DFT results

Calculations on AuAg<sub>4</sub>Al [Cmmm] with MS0 yield a DOS within ~0.2 eV of E<sub>F</sub> of 0.269 states/eV per atom.